Calculated properties

compound & space group & case & functional & remark & largest displacement magnitude among host-lattice atoms [Å] \\
\hline
La5Pb3Se & P63/mcm & neutral Se interstitial, 36-atom cell & DFT (r2SCAN) & - & 1.171 \\
Mg2Ga2S5 & P-3m1 & neutral H interstitial, 36-atom cell & r2SCAN+D3(BJ) & - & 0.351 \\
cubic NaLuPd6O8 & Pm-3 & neutral palladium self-interstitial, 32-atom supercell & DFT (r2SCAN) & - & 1.173 \\
trigonal Hf3TaAl2C2 & P3m1 & neutral carbon self-interstitial, 32-atom supercell & DFT (r2SCAN) & - & 0.147 \\
monoclinic NiAuTe4 & P2/m & neutral tellurium-site vacancy (4-fold site), 24-atom supercell & DFT (r2SCAN) & - & 0.372 \\
trigonal CsVS2O8 & P-3 & neutral sulfur self-interstitial, 36-atom supercell & DFT (r2SCAN) & - & 1.465 \\
Ti2WCo & P4/mmm & neutral Ti vacancy, 32-atom cell & DFT (r2SCAN) & - & 0.228 \\
triclinic Sn2GeSi9 & P1 & neutral tin self-interstitial, 24-atom supercell & DFT (r2SCAN) & - & 2.457 \\
trigonal Ag4CuIn3 & P3m1 & neutral copper-site vacancy, 32-atom supercell & DFT (r2SCAN) & doubtful: the cells may differ in a second way, such as a distortion that only some of them made, so their differences needn't come from the stated change & 0.412 \\
orthorhombic Sr4PtPd5P6 & Immm & neutral strontium self-interstitial, 32-atom supercell & DFT (r2SCAN) & - & 1.770 \\
Rb2LiAlH6 & P-3m1 & neutral O interstitial, 60-atom cell & hybrid DFT (HSE06) & - & 1.041 \\
trigonal RbAg3Te2 & P-3m1 & neutral interstitial lithium atom, 36-atom supercell & DFT (r2SCAN) & - & 0.397 \\